Calculated properties

Crystal & Space group & Theory & Heat of formation [eV per atom] \\
\hline
rhombohedral BiIn$_2$Te & #166 & PET-OMat-S (machine-learned potential) & -0.11 \\